HISS run on RbEuS2 (space group No. 166), P_S defect, 1 in every 14 substituted (remark: doubtful: the run may have ended in a false, metastable or unconverged electronic or spin state) finished: density of states within about 0.4 eV of the Fermi level = 0.101 states/eV per atom, spin polarisation near the Fermi level = 99.93 %